With PBEsol, we obtain for Nb$_{12}$AlSi$_5$C$_6$ (space group P-62m) a ΔH$_f$ of -0.64 eV per atom.
Calculations on BaCaNi$_2$Si$_2$ (space group P4mm) with PBEsol yield a ΔH$_f$ of -0.55 eV per atom.
Calculations on HgCuBrI (space group P3m1) with PBEsol yield a ΔH$_f$ of -0.19 eV per atom.
With optB86b-vdW, we obtain for Mg3HfTi2Pt6 (space group Cmmm) (remark: doubtful: it includes the strain energy of another functional's geometry) a ΔH$_f$ of -0.93 eV per atom.